PBEsol+SOC run on RhCu5 (space group P4/mmm), in the AuCu5 lattice finished: density of states N(E) averaged over approximately E_F ± 0.2 eV = 0.696 states/eV per atom
GGA-PBEsol run on Ti2Pt2NiCuAl2 (space group P-4m2), ε_[001] = -3%, uniaxial finished: density of states N(E) averaged over approximately E_F ± 0.2 eV = 0.644 states/eV per atom, strain energy per atom = 1.392 meV per atom, uniaxial stress (tension positive) = -1.010 GPa
GGA-PBEsol run on HfFe5 (space group F-43m), ε_[110] = +3.6%, uniaxial finished: density of states N(E) averaged over approximately E_F ± 0.2 eV = 0.835 states/eV per atom, spin polarization ratio near the Fermi energy = -21.07 %, highest spin magnetic moment among all atomic sites = 2.846 μB, strain energy per atom = 11.06 meV per atom, uniaxial stress (tension positive) = 7.979 GPa
TPSS run on PdAuIn2 (space group P-3m1), biaxially strained by +3% in the (0001) plane, cell otherwise fixed finished: density of states N(E) averaged over approximately E_F ± 0.2 eV = 0.427 states/eV per atom, ⟨v_F⟩ = 9.247 10⁵ m/s
GGA-PBEsol run on W3VCN (space group Imm2) finished: density of states N(E) averaged over approximately E_F ± 0.2 eV = 0.407 states/eV per atom
r²SCAN+SOC run on SnGe2C (space group R3m), ε_biax = -2% in the (0001) plane finished: density of states N(E) averaged over approximately E_F ± 0.2 eV = 0.052 states/eV per atom
GGA-PBEsol run on V2NbSb (space group Ama2) finished: density of states N(E) averaged over approximately E_F ± 0.2 eV = 0.664 states/eV per atom, Voigt–Reuss–Hill shear modulus = 85.99 GPa, Young's modulus (Voigt–Reuss–Hill average) = 223.6 GPa, Poisson's ratio (Hill) = 0.300, longitudinal sound velocity v_l (polycrystalline) = 5.998 km s⁻¹, transverse acoustic velocity v_T in polycrystalline form = 3.207 km s⁻¹
r²SCAN+SOC run on trimolybdenum phosphide (Mo3P) (space group Pm-3n), in the V3P lattice finished: density of states N(E) averaged over approximately E_F ± 0.2 eV = 0.443 states/eV per atom